Computed values

1. amorphous Ge49Si8Te29Se14: r2SCAN+rVV10 (remark: a learned potential made the glass) specific heat capacity in the harmonic approximation at 100 K 0.201 J/g·K, specific heat capacity in the harmonic approximation at 150 K 0.239 J/g·K, specific heat capacity in the harmonic approximation at 200 K 0.258 J/g·K, specific heat capacity in the harmonic approximation at 250 K 0.268 J/g·K, specific heat capacity in the harmonic approximation at 300 K 0.274 J/g·K, specific heat capacity in the harmonic approximation at 400 K 0.281 J/g·K
2. amorphous C65H22Si13 (ρ = 2.106 g/cm³): r2SCAN+rVV10 (remark: a learned potential made the glass) specific heat capacity in the harmonic approximation at 100 K 0.204 J/g·K, specific heat capacity in the harmonic approximation at 150 K 0.371 J/g·K, specific heat capacity in the harmonic approximation at 200 K 0.539 J/g·K, specific heat capacity in the harmonic approximation at 250 K 0.699 J/g·K, specific heat capacity in the harmonic approximation at 300 K 0.848 J/g·K, specific heat capacity in the harmonic approximation at 400 K 1.10 J/g·K
3. amorphous Fe54Ni18P18B10: r2SCAN meta-GGA (remark: a learned potential made the glass) specific heat capacity in the harmonic approximation at 500 K 0.500 J/g·K, specific heat capacity in the harmonic approximation at 600 K 0.508 J/g·K
4. amorphous Ni83N17: r2SCAN meta-GGA (remark: a learned potential made the glass; some cells are partly ordered) specific heat capacity in the harmonic approximation at 500 K 0.463 J/g·K, specific heat capacity in the harmonic approximation at 600 K 0.470 J/g·K
5. amorphous O66.67Ge33.33: r2SCAN+rVV10 (remark: a learned potential made the glass) specific heat capacity in the harmonic approximation at 100 K 0.223 J/g·K, specific heat capacity in the harmonic approximation at 150 K 0.319 J/g·K, specific heat capacity in the harmonic approximation at 200 K 0.393 J/g·K, specific heat capacity in the harmonic approximation at 250 K 0.453 J/g·K, specific heat capacity in the harmonic approximation at 300 K 0.501 J/g·K, specific heat capacity in the harmonic approximation at 400 K 0.568 J/g·K
6. amorphous Ge45Sb18Se37: r2SCAN+rVV10 (remark: a learned potential made the glass) specific heat capacity in the harmonic approximation at 100 K 0.210 J/g·K, specific heat capacity in the harmonic approximation at 150 K 0.250 J/g·K, specific heat capacity in the harmonic approximation at 200 K 0.268 J/g·K, specific heat capacity in the harmonic approximation at 250 K 0.278 J/g·K, specific heat capacity in the harmonic approximation at 300 K 0.284 J/g·K, specific heat capacity in the harmonic approximation at 400 K 0.290 J/g·K
7. amorphous Si0.8Ca0.2O0.69N0.74: r2SCAN+rVV10 (remark: a learned potential made the glass) specific heat capacity in the harmonic approximation at 500 K 0.930 J/g·K, specific heat capacity in the harmonic approximation at 600 K 0.989 J/g·K
8. amorphous C48Si27H15N10 at 2.221 g/cm³: r2SCAN+rVV10 (remark: a learned potential made the glass) specific heat capacity in the harmonic approximation at 500 K 1.16 J/g·K, specific heat capacity in the harmonic approximation at 600 K 1.27 J/g·K